{"formula": "M-terbium tantalate", "case": "F substituting for O, 8f site at (0.16, 0.29, 0.66), most favorable growth conditions for the defect", "xc": "r2SCAN with HSE06 band edges", "defect formation energy E^f for a mid-gap Fermi level [eV]": -0.59}
{"formula": "Nb3 Te4", "sg": "P6₃/m", "case": "dilute Ge impurity", "xc": "r2SCAN+rVV10", "remark": "it replaces Te", "solution enthalpy at the solid solubility limit [eV]": 1.02, "ΔV [Å³ per solute atom]": -10.4}